Computed values

Within r2SCAN meta-GGA, Na2BeSnS4 (space group Pc) is found to have a density of 2.75 g cm⁻³, a formation energy ΔEcp relative to the most competing phases of 51 meV per atom and a cohesive energy per atom of 3.66 eV atom⁻¹.